{"compound": "hydroxylated m-HfO2(-111) with terminal and bridging OH coverages of 2.3 and 2.3 nm⁻²", "system": "N atom (in C6H17HfN2; bonded to 2 C and Hf) of the adsorbed product of the step O-Hf(NEtMe)3* → O-HfH(NEtMe)2* + MeN=CHMe (earlier: Hf(NEtMe)4 binds at O-H and loses NEtMe as HNEtMe), adsorbate coverage of 0.76 per nm²", "method": "HSE06 ΔSCF on r2SCAN+rVV10 geometries", "remark": "not checked against measurements; the product may have lower forms", "N 1s CLS (reference: N bound to 2 C and 1 Hf in gas-phase TEMAHf) [eV]": -0.25}